Calculated properties

With RPBE//rev-vdW-DF2, we obtain for the surface reaction CH3OH* → CH2OH* + H* over Ir(111) in the presence of 1.9 adsorbed acac groups per nm² (1.61 nm² cell, acac: acetylacetonate) (remark: the clean surface's cell may differ in width) a transition-state destabilisation relative to the clean surface, both energies referenced to the gas (positive = less stable) of -0.02 eV. With rev-vdW-DF2, we obtain for the reaction RuF5* + B* → RuF4* + BF* on Ru(0001) precovered with 23.6 B per nm² (1.02 nm² cell) (remark: this method missed its lab check on clean surfaces' barriers; the layer has a lower arrangement that the search missed; the surface itself rearranges; the search may have missed a lower arrangement of the layer; only an estimate, as no saddle converged; the top lies below the separated reactants or products) a transition-state destabilisation relative to the clean surface, both energies referenced to the gas (positive = less stable) of -1.31 eV. With RPBE//rev-vdW-DF2, we obtain for the reaction Rh(C2H4)2(acac)* → Rh(C2H4)2* + acac* on Rh(211) precovered with 5.6 Al per nm² (1.78 nm² cell, acac: acetylacetonate) (remark: it binds differently on the clean surface) a transition-state destabilisation relative to the clean surface, both energies referenced to the gas (positive = less stable) of -0.38 eV. With rev-vdW-DF2, we obtain for the reaction SiH3CH3* → CH3* + SiH3* on Co/Si-terminated CoSi(100) precovered with 6.8 CH3 per nm² (cell cross-section 1.17 nm^2) (remark: this method missed its lab check on clean surfaces' barriers; the layer rearranges into a higher form than its reference, and a lower one may exist; the clean surface was searched harder than the layer; the clean surface's value is doubtful) a transition-state destabilisation relative to the clean surface, both energies referenced to the gas (positive = less stable) of 1.27 eV. Calculations on the reaction PtCl2(CO)2* → PtCl2(CO)* + CO* on Si-terminated PtSi(011) (axes b < a < c) precovered with 5.7 I per nm² (1.58 nm² cell) with optB88-vdW//rev-vdW-DF2 (remark: the same calculation in rev-vdW-DF2 missed its lab check on clean surfaces' barriers; the surface itself rearranges; the layer rearranges into a higher form than its reference, and a lower one may exist; getting through the layer probably has a higher barrier; only an estimate, as no saddle converged; it binds differently on the clean surface; the clean surface's value is doubtful) yield a transition-state destabilisation relative to the clean surface, both energies referenced to the gas (positive = less stable) of 2.37 eV. With optB88-vdW//rev-vdW-DF2, we obtain for the reaction SiH(CH3)3* → Si(CH3)3* + H* on Mo(110) precovered with 2.3 (Cp) per nm² (1.75 nm² cell) (remark: the same calculation in rev-vdW-DF2 missed its lab check on clean surfaces' barriers; the clean surface's value is doubtful; the clean surface's cell may differ in width) a transition-state destabilisation relative to the clean surface, both energies referenced to the gas (positive = less stable) of -0.43 eV. With RPBE//rev-vdW-DF2, we obtain for the reaction Si2Cl6* → 2 SiCl3* on Ni/Si-terminated NiSi(111) precovered with 1.9 Me-amd per nm² (1.54 nm² cell, Me-amd: N,N'-dimethylacetamidinate) (remark: the search may have missed a lower arrangement of the layer; only an estimate, as no saddle converged; the clean surface's cell may differ in width; the clean surface's value is doubtful) a transition-state destabilisation relative to the clean surface, both energies referenced to the gas (positive = less stable) of 0.30 eV. Calculations on the elementary step SiH4(ads) + I(ads) → SiH3(ads) + HI(ads) on Si-terminated TaSi2(10-12) at a precoverage of 6.5 I nm⁻² (cell cross-section 1.53 nm^2) with r2SCAN+rVV10//rev-vdW-DF2 (remark: the same calculation in rev-vdW-DF2 missed its lab check on clean surfaces' barriers; the barrier may be far too high, as the path may not begin at the reactant's lowest pose; the surface itself rearranges; the search may have missed a lower arrangement of the layer; it binds differently on the clean surface) yield a transition-state destabilisation relative to the clean surface, both energies referenced to the gas (positive = less stable) of 1.80 eV. With rev-vdW-DF2, we obtain for the decomposition of NbCl5* to NbCl4* + Cl* over silicon-terminated NbSi2(10-12) with preadsorbed niobium (16.9 atoms/nm²) (cell cross-section 1.53 nm^2) (remark: this method missed its lab check on clean surfaces' barriers; the surface itself rearranges; counts from the reactant's rearranged layer; the top may be too high, as its layer is in a higher form than the reactant's; the layer is metastable; only an estimate, as no saddle converged; the clean surface's value is doubtful) a transition-state destabilisation relative to the clean surface, both energies referenced to the gas (positive = less stable) of -4.53 eV. With r2SCAN+rVV10//rev-vdW-DF2, we obtain for the decomposition of Al(CH3)2Cl* to Al(CH3)2* + Cl* over aluminum-terminated RuAl(100) with preadsorbed oxygen (16.7 atoms/nm²) (cell cross-section 1.07 nm^2) (remark: the same calculation in rev-vdW-DF2 missed its lab check on clean surfaces' barriers; the layer has a lower arrangement that the search missed; the surface itself rearranges; counts from the reactant's rearranged layer; it binds differently on the clean surface) a transition-state destabilisation relative to the clean surface, both energies referenced to the gas (positive = less stable) of -1.40 eV. With optB88-vdW//rev-vdW-DF2, we obtain for CH2C(O)CHCCH* → CH2CCHCCH* + O* on Al-precovered Al/Ir-terminated IrAl(110) (11.7 Al/nm²) (cell cross-section 1.02 nm^2) (remark: the same calculation in rev-vdW-DF2 missed its lab check on clean surfaces' barriers) a transition-state destabilisation relative to the clean surface, both energies referenced to the gas (positive = less stable) of -1.43 eV. Calculations on adsorbed Ta(CH3)3Cl2 reacting with adsorbed Al to give adsorbed Ta(CH3)3Cl plus adsorbed AlCl on the Al-terminated (110) surface of Al3Ta precovered with 17.2 Al per nm² (cell cross-section 1.4 nm^2) with RPBE//rev-vdW-DF2 (remark: a lower path, on which other bonds change too, may exist; the clean surface's value is doubtful; it binds differently on the clean surface) yield a transition-state destabilisation relative to the clean surface, both energies referenced to the gas (positive = less stable) of 0.82 eV. With optB88-vdW//rev-vdW-DF2, we obtain for the reaction Ni(EtCp)2* → Ni(EtCp)* + (EtCp)* on Al/Ni-terminated NiAl(110) precovered with 11.0 H per nm² (cell cross-section 1.64 nm^2) (remark: the same calculation in rev-vdW-DF2 missed its lab check on clean surfaces' barriers; the clean surface's value is doubtful) a transition-state destabilisation relative to the clean surface, both energies referenced to the gas (positive = less stable) of -0.10 eV. With r2SCAN+rVV10//rev-vdW-DF2, we obtain for the elementary step SiH3N(CH3)2* → SiH2N(CH3)2* + H* on RuSi(110) (CsCl structure, Ru/Si termination) precovered with 14.4 Si nm⁻² (cell cross-section 0.97 nm^2) (remark: the same calculation in rev-vdW-DF2 missed its lab check on clean surfaces' barriers; the surface itself rearranges; it binds differently on the clean surface) a transition-state destabilisation relative to the clean surface, both energies referenced to the gas (positive = less stable) of 2.33 eV. Calculations on the reaction MoH2Cp2* → MoHCp2* + H* on Si-terminated tetragonal MoSi2(112) precovered with 6.1 Cl per nm² (1.65 nm² cell) with RPBE//rev-vdW-DF2 (remark: the surface itself rearranges; the layer rearranges into a higher form than its reference, and a lower one may exist; the search may have missed a lower arrangement of the layer; may include a further rebuilding of the surface; getting through the layer probably has a higher barrier; it binds differently on the clean surface) yield a transition-state destabilisation relative to the clean surface, both energies referenced to the gas (positive = less stable) of 1.67 eV. With optB88-vdW//rev-vdW-DF2, we obtain for the reaction Si2H6* → 2 SiH3* on Si-terminated MnP-type RhSi(011) (axes b < a < c) precovered with 12.6 Si per nm² (cell cross-section 1.58 nm^2) (remark: the same calculation in rev-vdW-DF2 missed its lab check on clean surfaces' barriers; the search may have missed a lower arrangement of the layer; the clean surface was searched harder than the layer; it binds differently on the clean surface; the clean surface's value is doubtful) a transition-state destabilisation relative to the clean surface, both energies referenced to the gas (positive = less stable) of 0.39 eV.